Simulation summary

At the r²SCAN+rVV10 level, a freestanding (112)-oriented tetragonal Hf$_{0.5}$Zr$_{0.5}$O$_{2}$ (P42/nmc) thin film with a thickness of 8 cation layers (orientation referred to a 3.6 Å × 3.6 Å × 5.2 Å cell, cation planes alternately Hf and Zr, 1 surface O replaced 1:1 with NH per 37 Å² on each face) (remark: not checked against measurements; it may have no barrier to the lower form; only metastable) shows a modulus of the in-plane polar displacement u$_{IP}$ (cations relative to anions, slab centre) of 0.039 angstrom and an out-of-plane polar displacement of cations relative to anions at the film centre (magnitude) of 0.000 angstrom.